1. MoN2 (space group P-6m2): GGA-PBEsol calculated band gap 1.0 eV
2. SrCaHgF6 (space group Imm2): r2SCAN meta-GGA mean distance from Sr to its 8 nearest neighbours 2.474 Å